| Compound | Space group | System | Theory | Remark | Formation energy [eV] |
|---|---|---|---|---|---|
| SiGe₂N₄ | P2₁/m, monoclinic | neutral Si-site vacancy (V_Si), 28-atom supercell, elemental reference states | PBEsol | - | 11.81 |
| Sn2Si3Ge5 | Cm | neutral Si vacancy (site 1 of 2), 30-atom cell, from the pure elements | WC | doubtful: it includes the strain energy of another functional's geometry | 2.09 |
| AlNbTi₂C₂ | P3m1, trigonal | neutral Ti-site vacancy (V_Ti) (site 1 of 4), 48-atom supercell, elemental reference states | PBE | - | 5.11 |
| LiGa | Fd-3m | neutral Ga-on-Li antisite, 32-atom cell, Li-rich | MS2 | - | 1.72 |
| Ru3Rh2NiAl6 | C2/m | neutral Ru vacancy (14-fold site), 24-atom cell, from the pure elements | PBE | - | 1.50 |
| Si₄GeSn₃ | P2, monoclinic | neutral Ge-site vacancy (V_Ge), 32-atom supercell, elemental reference states | PBEsol | doubtful: it includes the strain energy of another functional's geometry | 1.56 |
| WSiC₂ | P3m1, trigonal | neutral C-site vacancy (V_C) (next to 1 Si and 3 W), 36-atom supercell, elemental reference states | PET-OMAD-S (machine-learned potential) | - | 0.01 |
| TiHfS₄ | P3̄m1, trigonal | neutral Ti-on-Hf antisite defect (Ti_Hf), 24-atom supercell, elemental reference states | PBE+D3(BJ) | - | 0.83 |